Computed values

formula & space group & case & functional & remark & result \\
\hline
calcium gallium oxide (Ca$_{3}$Ga$_{2}$O$_{6}$) & I4/mmm & electrons & HSE06+SOC & - & S (600 K, doping 1e+18 cm⁻³) -490 μV/K; S (600 K, doping 1e+19 cm⁻³) -295 μV/K; S (600 K, doping 1e+20 cm⁻³) -126 μV/K \\
Sr3In4Pb & Cmcm & holes & r2SCAN+SOC & The undoped crystal's own electrons and holes change the coefficient by 10 μV/K or more up to 10²⁰ per cm³ at 300 K, up to 10²¹ at 600 K and up to 10²¹ at 900 K, and the second set's often at heavier doping and lower temperature too. Those values hang on the overlap, and on giving electrons and holes the same relaxation time. r2SCAN can close a real gap. HSE06 gives these bands no gap & S (600 K, doping 1e+18 cm⁻³) 3 μV/K; S (600 K, doping 1e+19 cm⁻³) 4 μV/K; S (600 K, doping 1e+20 cm⁻³) 6 μV/K; S (600 K, doping 1e+21 cm⁻³) 19 μV/K \\
Mg$_{2}$Si$_{5}$N$_{8}$ & Cc & holes & HSE06+SOC & - & S (600 K, doping 1e+18 cm⁻³) 747 μV/K; S (600 K, doping 1e+19 cm⁻³) 548 μV/K; S (600 K, doping 1e+20 cm⁻³) 350 μV/K; S (600 K, doping 1e+21 cm⁻³) 156 μV/K \\
C$_{9}$H$_{7}$NaO$_{7}$ & P-1 & electrons & HSE06+SOC & The electrons are so heavy that they may hop rather than move in bands, which the calculation assumes & S (600 K, doping 1e+18 cm⁻³) -751 μV/K; S (600 K, doping 1e+19 cm⁻³) -553 μV/K; S (600 K, doping 1e+20 cm⁻³) -353 μV/K; S (600 K, doping 1e+21 cm⁻³) -146 μV/K \\
barium silver scandium fluoride (BaAgScF$_{6}$) & P-31c & holes & r2SCAN+SOC & The holes are so heavy that they may hop rather than move in bands, which the calculation assumes & S (600 K, doping 1e+18 cm⁻³) 872 μV/K; S (600 K, doping 1e+19 cm⁻³) 673 μV/K; S (600 K, doping 1e+20 cm⁻³) 475 μV/K; S (600 K, doping 1e+21 cm⁻³) 274 μV/K \\
BaSrGeO$_{4}$ & P2$_{1}$2$_{1}$2$_{1}$ & holes & r2SCAN+SOC & The holes are so heavy that they may hop rather than move in bands, which the calculation assumes & S (600 K, doping 1e+18 cm⁻³) 814 μV/K; S (600 K, doping 1e+19 cm⁻³) 615 μV/K; S (600 K, doping 1e+20 cm⁻³) 417 μV/K; S (600 K, doping 1e+21 cm⁻³) 222 μV/K \\
berlinite (AlPO4) & P3121 & holes & HSE06+SOC & The holes are so heavy that they may hop rather than move in bands, which the calculation assumes & S (600 K, doping 1e+18 cm⁻³) 836 μV/K; S (600 K, doping 1e+19 cm⁻³) 638 μV/K; S (600 K, doping 1e+20 cm⁻³) 439 μV/K; S (600 K, doping 1e+21 cm⁻³) 242 μV/K \\
KAsO$_{2}$ & Pbcm & holes & r2SCAN+SOC & The holes are so heavy that they may hop rather than move in bands, which the calculation assumes & S (600 K, doping 1e+18 cm⁻³) 845 μV/K; S (600 K, doping 1e+19 cm⁻³) 646 μV/K; S (600 K, doping 1e+20 cm⁻³) 448 μV/K; S (600 K, doping 1e+21 cm⁻³) 249 μV/K \\
Ta2Pt3S8 & Pbam & electrons & r2SCAN+SOC & The undoped crystal's own electrons and holes change the coefficient by 10 μV/K or more up to 10¹⁹ per cm³ at 900 K, and the second set's often at heavier doping and lower temperature too. Those values hang on the gap, and on giving electrons and holes the same relaxation time. r2SCAN usually makes a gap too narrow. HSE06 gives these bands a gap of 1.15 eV & S (600 K, doping 1e+18 cm⁻³) -616 μV/K; S (600 K, doping 1e+19 cm⁻³) -422 μV/K; S (600 K, doping 1e+20 cm⁻³) -230 μV/K; S (600 K, doping 1e+21 cm⁻³) -59 μV/K \\
Ba$_{2}$Ag$_{2}$AsP & P-6m2 & electrons & r2SCAN+SOC & The undoped crystal's own electrons and holes change the coefficient by 10 μV/K or more up to 10¹⁹ per cm³ at 600 K and up to 10¹⁹ at 900 K, and the second set's often at heavier doping and lower temperature too. Those values, of which some even have their sign reversed, hang on the gap, and on giving electrons and holes the same relaxation time. r2SCAN usually makes a gap too narrow. HSE06 gives these bands a gap of 0.74 eV & S (600 K, doping 1e+18 cm⁻³) -198 μV/K; S (600 K, doping 1e+19 cm⁻³) -466 μV/K; S (600 K, doping 1e+20 cm⁻³) -286 μV/K; S (600 K, doping 1e+21 cm⁻³) -123 μV/K \\
K$_{3}$(CO$_{3}$)F & R-3c & holes & r2SCAN+SOC & The holes are so heavy that they may hop rather than move in bands, which the calculation assumes & S (600 K, doping 1e+18 cm⁻³) 772 μV/K; S (600 K, doping 1e+19 cm⁻³) 573 μV/K; S (600 K, doping 1e+20 cm⁻³) 375 μV/K; S (600 K, doping 1e+21 cm⁻³) 174 μV/K \\
NbOI$_{2}$ & C2 & holes & HSE06+SOC & - & S (600 K, doping 1e+18 cm⁻³) 715 μV/K; S (600 K, doping 1e+19 cm⁻³) 517 μV/K; S (600 K, doping 1e+20 cm⁻³) 321 μV/K; S (600 K, doping 1e+21 cm⁻³) 141 μV/K \\
O3-NiO$_{2}$ & - & holes & r2SCAN+U+SOC & The undoped crystal's own electrons and holes change the coefficient by 10 μV/K or more up to 10¹⁸ per cm³ at 900 K, and the second set's often at heavier doping and lower temperature too. Those values hang on the gap, and on giving electrons and holes the same relaxation time. HSE06 gives these bands a gap of 2.56 eV & S (600 K, doping 1e+18 cm⁻³) 850 μV/K; S (600 K, doping 1e+19 cm⁻³) 652 μV/K; S (600 K, doping 1e+20 cm⁻³) 454 μV/K; S (600 K, doping 1e+21 cm⁻³) 256 μV/K \\
titanium tin oxide (Ti$_{4}$SnO$_{10}$) & P-1 & electrons & r2SCAN+SOC & - & S (600 K, doping 1e+18 cm⁻³) -712 μV/K; S (600 K, doping 1e+19 cm⁻³) -514 μV/K; S (600 K, doping 1e+20 cm⁻³) -319 μV/K; S (600 K, doping 1e+21 cm⁻³) -146 μV/K \\
magnesium mercury zinc sulfide (MgHgZn$_{2}$S$_{4}$) & I-42m & electrons & HSE06+SOC & - & S (600 K, doping 1e+18 cm⁻³) -387 μV/K; S (600 K, doping 1e+19 cm⁻³) -199 μV/K; S (600 K, doping 1e+20 cm⁻³) -65 μV/K \\
half-Heusler FeZrTe & - & holes & r2SCAN+SOC & The undoped crystal's own electrons and holes change the coefficient by 10 μV/K or more up to 10¹⁸ per cm³ at 900 K, and the second set's often at heavier doping and lower temperature too. Those values hang on the gap, and on giving electrons and holes the same relaxation time. r2SCAN usually makes a gap too narrow. HSE06 gives these bands a gap of 1.77 eV & S (600 K, doping 1e+18 cm⁻³) 768 μV/K; S (600 K, doping 1e+19 cm⁻³) 570 μV/K; S (600 K, doping 1e+20 cm⁻³) 373 μV/K; S (600 K, doping 1e+21 cm⁻³) 186 μV/K \\
Mo$_{2}$Sb$_{2}$O$_{11}$ & R-3m & holes & HSE06+SOC & - & S (600 K, doping 1e+18 cm⁻³) 818 μV/K; S (600 K, doping 1e+19 cm⁻³) 619 μV/K; S (600 K, doping 1e+20 cm⁻³) 422 μV/K; S (600 K, doping 1e+21 cm⁻³) 227 μV/K \\
Cu$_{2}$CdSiTe$_{2}$S$_{2}$ & Fmm2 & electrons & HSE06+SOC & - & S (600 K, doping 1e+18 cm⁻³) -445 μV/K; S (600 K, doping 1e+19 cm⁻³) -259 μV/K; S (600 K, doping 1e+20 cm⁻³) -112 μV/K \\
Y$_{2}$RhSbO$_{7}$ & Imma & electrons & HSE06+SOC & - & S (600 K, doping 1e+18 cm⁻³) -547 μV/K; S (600 K, doping 1e+19 cm⁻³) -351 μV/K; S (600 K, doping 1e+20 cm⁻³) -172 μV/K; S (600 K, doping 1e+21 cm⁻³) -75 μV/K \\
PrBi$_{2}$O$_{4}$Cl & P4/mmm & electrons & HSE06 hybrid DFT & - & S (600 K, doping 1e+18 cm⁻³) -437 μV/K; S (600 K, doping 1e+19 cm⁻³) -244 μV/K; S (600 K, doping 1e+20 cm⁻³) -89 μV/K \\
ordered WSe$_{0.5}$S$_{1.5}$ & Pm & holes & HSE06+SOC & - & S (600 K, doping 1e+18 cm⁻³) 531 μV/K; S (600 K, doping 1e+19 cm⁻³) 334 μV/K; S (600 K, doping 1e+20 cm⁻³) 155 μV/K; S (600 K, doping 1e+21 cm⁻³) 65 μV/K \\
hexagonal antiperovskite Ba3SbN & P63/mmc & holes & r2SCAN+SOC & The undoped crystal's own electrons and holes change the coefficient by 10 μV/K or more up to 10¹⁸ per cm³ at 900 K, and the second set's often at heavier doping and lower temperature too. Those values hang on the gap, and on giving electrons and holes the same relaxation time. r2SCAN usually makes a gap too narrow. HSE06 gives these bands a gap of 1.30 eV & S (600 K, doping 1e+18 cm⁻³) 460 μV/K; S (600 K, doping 1e+19 cm⁻³) 272 μV/K; S (600 K, doping 1e+20 cm⁻³) 131 μV/K; S (600 K, doping 1e+21 cm⁻³) 78 μV/K \\
CaAl$_{2}$O$_{4}$-II & - & electrons & HSE06+SOC & - & S (600 K, doping 1e+18 cm⁻³) -473 μV/K; S (600 K, doping 1e+19 cm⁻³) -279 μV/K; S (600 K, doping 1e+20 cm⁻³) -110 μV/K \\
calcium zinc arsenide (Ca$_{2}$Zn$_{2}$As$_{3}$) & C2/m & holes & HSE06+SOC & - & S (600 K, doping 1e+18 cm⁻³) 555 μV/K; S (600 K, doping 1e+19 cm⁻³) 358 μV/K; S (600 K, doping 1e+20 cm⁻³) 164 μV/K; S (600 K, doping 1e+21 cm⁻³) 28 μV/K \\
magnesium zinc platinum oxide (MgZnPtO$_{4}$) & Imma & electrons & HSE06+SOC & - & S (600 K, doping 1e+18 cm⁻³) -524 μV/K; S (600 K, doping 1e+19 cm⁻³) -331 μV/K; S (600 K, doping 1e+20 cm⁻³) -179 μV/K; S (600 K, doping 1e+21 cm⁻³) -101 μV/K \\
ordered Sr$_{0.5}$Ca$_{0.5}$O$_{2}$ & C2 & holes & HSE06+SOC & - & S (600 K, doping 1e+18 cm⁻³) 714 μV/K; S (600 K, doping 1e+19 cm⁻³) 516 μV/K; S (600 K, doping 1e+20 cm⁻³) 324 μV/K; S (600 K, doping 1e+21 cm⁻³) 169 μV/K \\
calcium bismuth oxide (CaBi$_{2}$O$_{6}$) & P-31m & electrons & HSE06+SOC & - & S (600 K, doping 1e+18 cm⁻³) -462 μV/K; S (600 K, doping 1e+19 cm⁻³) -268 μV/K; S (600 K, doping 1e+20 cm⁻³) -104 μV/K \\
Ga$_{3}$AsTe$_{2}$Se & Cm & electrons & HSE06+SOC & - & S (600 K, doping 1e+18 cm⁻³) -479 μV/K; S (600 K, doping 1e+19 cm⁻³) -295 μV/K; S (600 K, doping 1e+20 cm⁻³) -146 μV/K; S (600 K, doping 1e+21 cm⁻³) -50 μV/K \\
ordered Mg$_{0.2}$Cd$_{0.8}$O & I-4 & electrons & r2SCAN+SOC & The undoped crystal's own electrons and holes change the coefficient by 10 μV/K or more up to 10¹⁸ per cm³ at 900 K, and the second set's often at heavier doping and lower temperature too. Those values hang on the gap, and on giving electrons and holes the same relaxation time. r2SCAN usually makes a gap too narrow. HSE06 gives these bands a gap of 1.62 eV & S (600 K, doping 1e+18 cm⁻³) -353 μV/K; S (600 K, doping 1e+19 cm⁻³) -173 μV/K; S (600 K, doping 1e+20 cm⁻³) -60 μV/K \\
zinc oxide (ZnO$_{2}$) & Pa-3 & holes & HSE06+SOC & - & S (600 K, doping 1e+18 cm⁻³) 722 μV/K; S (600 K, doping 1e+19 cm⁻³) 524 μV/K; S (600 K, doping 1e+20 cm⁻³) 328 μV/K; S (600 K, doping 1e+21 cm⁻³) 151 μV/K \\
Mg2CoH5 & P4/nmm & holes & r2SCAN+SOC & The undoped crystal's own electrons and holes change the coefficient by 10 μV/K or more up to 10¹⁹ per cm³ at 600 K and up to 10²⁰ at 900 K, and the second set's often at heavier doping and lower temperature too. Those values, of which some even have their sign reversed, hang on the gap, and on giving electrons and holes the same relaxation time. r2SCAN usually makes a gap too narrow. HSE06 gives these bands a gap of 1.32 eV & S (600 K, doping 1e+18 cm⁻³) -170 μV/K; S (600 K, doping 1e+19 cm⁻³) 234 μV/K; S (600 K, doping 1e+20 cm⁻³) 291 μV/K; S (600 K, doping 1e+21 cm⁻³) 112 μV/K \\
Al2GeO & I-42d & electrons & r2SCAN+SOC & The undoped crystal's own electrons and holes change the coefficient by 10 μV/K or more up to 10²⁰ per cm³ at 300 K, up to 10²⁰ at 600 K and up to 10²⁰ at 900 K, and the second set's often at heavier doping and lower temperature too. Those values, of which some even have their sign reversed, hang on the overlap, and on giving electrons and holes the same relaxation time. r2SCAN can close a real gap. HSE06 gives these bands no gap & S (600 K, doping 1e+18 cm⁻³) 16 μV/K; S (600 K, doping 1e+19 cm⁻³) 15 μV/K; S (600 K, doping 1e+20 cm⁻³) 7 μV/K; S (600 K, doping 1e+21 cm⁻³) -32 μV/K \\